Calculated properties

[DFT-HSE06] intermetallic Zr3Ir2In3 (No. 189): density of electronic states g(E) within roughly 0.2 eV on either side of the Fermi level = 0.285 states/eV per atom
[rSCAN] Ti (No. 191), +2.4% uniaxial deformation along [1-100] (remark: doubtful: the average over energy may be far from the value at the Fermi level itself, and can even change the other way): density of electronic states g(E) within roughly 0.2 eV on either side of the Fermi level = 0.841 states/eV per atom
[rSCAN] Sr2AuGe (strontium gold germanide) (No. 38): density of electronic states g(E) within roughly 0.2 eV on either side of the Fermi level = 0.579 states/eV per atom, mean Fermi velocity ⟨vF⟩ = 3.500 10⁵ m/s
[DFT-PBEsol] intermetallic Au3Cd (No. 221): density of electronic states g(E) within roughly 0.2 eV on either side of the Fermi level = 0.312 states/eV per atom, direction-averaged ωp = 8.275 eV, ⟨ρλ⟩ (orientational average) = 8.992 10⁻¹⁶ Ω m²
[DFT (LDA)] intermetallic SrYAl4 (No. 216), biaxial ε∥ = +0.5%, (110) plane: density of electronic states g(E) within roughly 0.2 eV on either side of the Fermi level = 0.567 states/eV per atom, strain energy Es = 0.539 meV per atom, ⟨σ∥⟩ (tension positive) = 0.776 GPa
[r2SCAN-L] BaLaCa2Pt (P4/mmm), on the lattice of BaSrCa2Pt: density of electronic states g(E) within roughly 0.2 eV on either side of the Fermi level = 0.819 states/eV per atom
[DFT-r2SCAN] intermetallic Ca2La4CoNi3 (No. 8), biaxial ε∥ = +2%, (001) plane: density of electronic states g(E) within roughly 0.2 eV on either side of the Fermi level = 0.830 states/eV per atom, strain energy Es = 4.816 meV per atom, ⟨σ∥⟩ (tension positive) = 1.358 GPa
[WC] intermetallic ScCu4In (No. 216): density of electronic states g(E) within roughly 0.2 eV on either side of the Fermi level = 0.110 states/eV per atom
[DFT-PBEsol] intermetallic In3AlBi4 (No. 160): density of electronic states g(E) within roughly 0.2 eV on either side of the Fermi level = 0.077 states/eV per atom
[DFT-HSE06] B2Ga2P5Sb (No. 8), fixed Ga2AlB2P5 cell: density of electronic states g(E) within roughly 0.2 eV on either side of the Fermi level = 0.195 states/eV per atom
[DFT-PBEsol] Hf2SnN MAX phase (P63/mmc): density of electronic states g(E) within roughly 0.2 eV on either side of the Fermi level = 0.380 states/eV per atom, Voigt–Reuss–Hill shear modulus = 82.95 GPa, Young's modulus (Voigt–Reuss–Hill average) = 212.6 GPa, elastic stiffness constant C11 = 254.2 GPa, elastic stiffness constant C12 = 101.2 GPa, elastic stiffness constant C13 = 119.7 GPa
[DFT-r2SCAN] Rh2AuGe (rhodium gold germanide) (No. 123): density of electronic states g(E) within roughly 0.2 eV on either side of the Fermi level = 0.624 states/eV per atom, mean Fermi velocity ⟨vF⟩ = 3.160 10⁵ m/s
[DFT-PBEsol] Mg2PtSi2 (magnesium platinum silicide) (No. 127): density of electronic states g(E) within roughly 0.2 eV on either side of the Fermi level = 0.266 states/eV per atom
[HSEsol] intermetallic NbRuIrCu (No. 47): density of electronic states g(E) within roughly 0.2 eV on either side of the Fermi level = 0.643 states/eV per atom, mean Fermi velocity ⟨vF⟩ = 3.863 10⁵ m/s, Voigt–Reuss–Hill shear modulus = 118.3 GPa, Young's modulus (Voigt–Reuss–Hill average) = 312.1 GPa, Voigt-Reuss-Hill Poisson ratio ν_VRH = 0.319, polycrystalline longitudinal sound velocity = 5.717 km/s
[DFT-HSE06] intermetallic CrMo4 (No. 166): density of electronic states g(E) within roughly 0.2 eV on either side of the Fermi level = 0.466 states/eV per atom, Voigt–Reuss–Hill shear modulus = 136.6 GPa, Young's modulus (Voigt–Reuss–Hill average) = 353.2 GPa, elastic stiffness constant C11 = 457.1 GPa, elastic stiffness constant C12 = 181.1 GPa, elastic stiffness constant C13 = 210.2 GPa
[DFT (LDA)] intermetallic ZrGa2 (No. 191), sheared by +4.5% between the [0001] and [11-20] axes: density of electronic states g(E) within roughly 0.2 eV on either side of the Fermi level = 0.184 states/eV per atom, strain energy Es = 10.22 meV per atom, tangential stress = 4.319 GPa
[DFT-r2SCAN] C4Nb2SiTi (No. 156), +1.6% uniaxial deformation along [11-20]: density of electronic states g(E) within roughly 0.2 eV on either side of the Fermi level = 0.407 states/eV per atom, strain energy Es = 1.599 meV per atom, longitudinal stress in uniaxial tension (+) or compression (−) = 2.465 GPa
[OFR2] tetragonal IrV, +1% biaxial strain in (100), no Poisson relaxation: density of electronic states g(E) within roughly 0.2 eV on either side of the Fermi level = 1.103 states/eV per atom, mean Fermi velocity ⟨vF⟩ = 4.370 10⁵ m/s, strain energy Es = 5.491 meV per atom, ⟨σ∥⟩ (tension positive) = 6.761 GPa
[DFT-PBEsol] Sr3InO (strontium indium oxide) (No. 221), biaxial ε∥ = +1%, (001) plane: density of electronic states g(E) within roughly 0.2 eV on either side of the Fermi level = 0.960 states/eV per atom, direction-averaged ωp = 2.834 eV, intraband plasma energy for polarisation parallel to the basal plane = 2.772 eV, unscreened plasma frequency along c = 2.955 eV, ⟨ρλ⟩ (orientational average) = 22.14 10⁻¹⁶ Ω m², in-plane ρλ product = 23.98 10⁻¹⁶ Ω m²
[DFT-HSE06] Sc3CoAl3Ge2 (scandium cobalt aluminum germanide) (No. 189): density of electronic states g(E) within roughly 0.2 eV on either side of the Fermi level = 0.211 states/eV per atom, Voigt–Reuss–Hill shear modulus = 88.63 GPa, Young's modulus (Voigt–Reuss–Hill average) = 209.7 GPa, elastic stiffness constant C11 = 210.1 GPa, elastic stiffness constant C12 = 52.56 GPa, elastic stiffness constant C13 = 62.81 GPa
[DFT-PBEsol] intermetallic TiTa2W (No. 123): density of electronic states g(E) within roughly 0.2 eV on either side of the Fermi level = 1.407 states/eV per atom, mean Fermi velocity ⟨vF⟩ = 4.098 10⁵ m/s, Voigt–Reuss–Hill shear modulus = 49.07 GPa, Young's modulus (Voigt–Reuss–Hill average) = 135.8 GPa, elastic stiffness constant C11 = 284.8 GPa, elastic stiffness constant C12 = 169.0 GPa
[OFR2] BaCu2As2 (P4/nmm), on the lattice of BaCu2Sb2: density of electronic states g(E) within roughly 0.2 eV on either side of the Fermi level = 0.430 states/eV per atom
[DFT-PBEsol] TiWVC3 (titanium tungsten vanadium carbide) (No. 156): density of electronic states g(E) within roughly 0.2 eV on either side of the Fermi level = 0.465 states/eV per atom
[WC] AgGaSe2 (R-3m): density of electronic states g(E) within roughly 0.2 eV on either side of the Fermi level = 0.078 states/eV per atom
[PBEsol+SOC] YGaSi2 (yttrium gallium silicide) (No. 123): density of electronic states g(E) within roughly 0.2 eV on either side of the Fermi level = 0.384 states/eV per atom
[DFT (LDA)] intermetallic Ir4Ni (No. 166), biaxial ε∥ = -1%, (0001) plane: density of electronic states g(E) within roughly 0.2 eV on either side of the Fermi level = 1.177 states/eV per atom
[rVV10] TaSe2 (tantalum selenide) (No. 166), -0.75% uniaxial deformation along [11-20]: density of electronic states g(E) within roughly 0.2 eV on either side of the Fermi level = 0.572 states/eV per atom, mean Fermi velocity ⟨vF⟩ = 4.741 10⁵ m/s, strain energy Es = 0.449 meV per atom, longitudinal stress in uniaxial tension (+) or compression (−) = -0.851 GPa
[HSE03+SOC] intermetallic Ta2Ti3Ni (No. 166): density of electronic states g(E) within roughly 0.2 eV on either side of the Fermi level = 0.568 states/eV per atom
[DFT-r2SCAN] In3NbTe2 (I4/mmm), on the lattice of In3SbTe2: density of electronic states g(E) within roughly 0.2 eV on either side of the Fermi level = 1.083 states/eV per atom
[PBEsol+SOC] Pt5SiAs (P4/mmm), on the lattice of Ni5SiAs: density of electronic states g(E) within roughly 0.2 eV on either side of the Fermi level = 0.358 states/eV per atom
[DFT-PBEsol] intermetallic Pd2In3 (No. 164), biaxial ε∥ = -1.6%, (0001) plane: density of electronic states g(E) within roughly 0.2 eV on either side of the Fermi level = 0.279 states/eV per atom
[TM] Zr2CuB2 (zirconium copper boride) (No. 65): density of electronic states g(E) within roughly 0.2 eV on either side of the Fermi level = 0.486 states/eV per atom